Simulation summary

HBr adsorbed on the Mo(110) surface precovered with 8.0 × 10^14 N atoms/cm², periodic surface cell of 1.12 square nanometres
functional: optB88-vdW//rev-vdW-DF2
remark: the same calculation in rev-vdW-DF2 missed its lab check on clean surfaces; it binds differently on the clean surface
adsorption energy penalty vs. the clean surface (positive = weaker binding): 0.17 eV